DFT results

formula & symmetry & system & theory & magnetic moment per atom [μB per atom] & expt. \\
\hline
B2 iron rhodium & - & - & DFT (PBEsol) & 2.09 & saturation moment per atom 1.85 μB (CsCl-type, polycrystal, 52.0 at.% Rh; high-temperature ferromagnetic phase, extrapolated to 0 K, magnetization) \\
Co2Cu2Al & Imm2 & - & rVV10 & 0.50 & - \\
WMn & Cmm2 & (010) surface, 6.4 Å film & DFT (PBEsol) & 0.61 & - \\
CrNbS$_2$Se$_2$ & P2/m & sheet, 1L nanosheet & DFT (PBE) & 0.44 & - \\